First-principles data

Crystal; Symmetry; Method; Result; experiment
rock-salt LaP; -; DFT-r2SCAN; "crystal density 5.04 g/cm³; ΔE vs. competing phases -235 meV/atom; cohesive energy (E_coh) 5.48 eV per atom"; density = 5.157 g/cm³ (X-ray), cohesive energy = 1050 kJ/mol (heats of formation)
YCu2Be3; P6/mmm; DFT-r2SCAN; "crystal density 5.24 g/cm³; ΔE vs. competing phases 34 meV/atom; cohesive energy (E_coh) 4.06 eV per atom; density of states at the Fermi energy 0.49 per eV per atom"; -
Li₃SbO₄; I4/mmm; DFT-r2SCAN; "crystal density 4.70 g/cm³; cohesive energy (E_coh) 4.29 eV per atom"; -
TiFeO₃; P-1; r²SCAN+U; "crystal density 4.74 g/cm³; ΔE vs. competing phases -25 meV/atom"; TiFeO3 (ilmenite, R-3): density = 4.79 g/cm³ (given as relative density)
ordered W₀.₅Mo₀.₅Te₂; Pmn2₁; DFT-r2SCAN; "crystal density 7.90 g/cm³; ΔE vs. competing phases 5 meV/atom; density of states at the Fermi energy 0.129 per eV per atom"; -
Cr2W2N5; I4/mmm; DFT-r2SCAN; "crystal density 9.92 g/cm³; cohesive energy (E_coh) 5.78 eV per atom; density of states at the Fermi energy 0.141 per eV per atom"; -
MnNiLiO₄; P-1; r²SCAN+U; crystal density 4.46 g/cm³; -
MnMoO4; P63mc; r²SCAN+U; "crystal density 2.16 g/cm³; ΔE vs. competing phases 83 meV/atom"; MnMoO4 (monoclinic, C2/m): density = 4.05 g/cm³ (298 K)